formula  space group  system  method  remark  result
F-terminated monoclinic HfO₂(001) (7.6 bridging F/nm²)  -  C atom (bonded to 3 H and C; one of 2 alike) of intact adsorbed Ru(EtCp)2, coverage 0.95 per nm²  r²SCAN on r²SCAN+rVV10 geometries  one of several forms of this termination; the surface is metastable, as it has a lower form  Bader effective charge of carbon in the ground state 0.08 e; q_Bader(C) with the core hole (hole charge included) -1.07 e; core-hole-induced increase in the adsorbate's Bader electron count (overestimates CT) 0.06; CLS_max − CLS_min for C 1s over like atoms (initial state) 0.18 eV
SiO₂(101) (α-cristobalite, OSiMe3: 2.4 nm⁻², OH: 2.4 nm⁻²)  -  C atom (in a molecule with no bond to the surface; bonded to 2 H, C and Si) of intact adsorbed (3-aminopropyl)triethoxysilane, coverage 0.61 per nm²  r²SCAN on r²SCAN+rVV10 geometries  one of several forms of this termination  Bader effective charge of carbon in the ground state -0.72 e; q_Bader(C) with the core hole (hole charge included) -1.39 e; core-hole-induced increase in the adsorbate's Bader electron count (overestimates CT) 0.08
4H-silicon carbide  P6₃mc  vanadium-on-silicon substitution adjacent to a scandium-on-silicon substitution, 4H polytype, charge 0, on the Si site with 4 C at 1.88 to 1.89 Å and the Si site with 4 C at 1.89 to 1.90 Å, atom: C with 1 V at 1.83 Å, 2 Si at 1.87 Å and 1 Sc at 2.15 Å, 1.8 Å from the defect  r²SCAN  -  ground-state partial charge on carbon from Bader analysis -2.10 e; change in C Bader charge relative to the perfect crystal 0.63 e